Calculated properties

1. BiSc3Se2S4, sheet: LDA (remark: doubtful) electron affinity 5.35 eV